AM05 run on Y2ZrScP2 (space group Immm, no. 71) (remark: doubtful: it includes the strain energy of another functional's geometry) finished: energy of mixing from YScP and YZrP in the I4/mmm structure = 18.67 meV/atom
HSE06 run on WPt2Al (space group P4/mmm, no. 123) finished: density of states within about 0.2 eV of the Fermi level = 0.503 states/eV per atom, mean Fermi velocity = 5.825 10⁵ m/s
PBEsol run on Na3Li5Te4 (space group P-43m, no. 215) finished: mean electronic relative permittivity = 4.754, long-wavelength refractive index (mean over directions) = 2.180, birefringence (extraordinary less ordinary index) = 0.000
HSE06 run on Ca4AsP11 (space group P1, no. 1), (100) biaxial strain, ε = +2% finished: computed smallest direct gap = 1.892 eV
optB88-vdW run on LiPd2H (space group Fd-3m, no. 227) finished: computed band gap = 0.00 eV
PBEsol run on Cd3Mg2STe4 (space group R3m, no. 160) finished: volume = 31.7 Å³ per atom
LDA run on YGaSe3 (space group P3m1) finished: formation energy = -1.17 eV per atom
MACE-MPA-0 (machine-learned potential) run on In2LuAlS6 (space group R3, no. 146) finished: formation energy = -1.00 eV per atom
r2SCAN+SOC run on Pt2AuIn (space group P4/mmm, no. 123) finished: density of states within about 0.2 eV of the Fermi level = 0.197 states/eV per atom
HSE06 run on rutile CrO2 (space group P4_2/mnm, no. 136) (remark: not the ground state; doubtful) finished: computed band gap = 0.89 eV
r2SCAN0 run on galena (PbS), (111) biaxial strain, ε = +2% finished: computed band gap = 1.43 eV; vs observed: unstrained PbS (Fm-3m): band gap 0.41 eV (bulk)
MACE-MPA-0 (machine-learned potential) run on CdHg2ZnS4 (space group Cm, no. 8) finished: formation energy = -0.42 eV per atom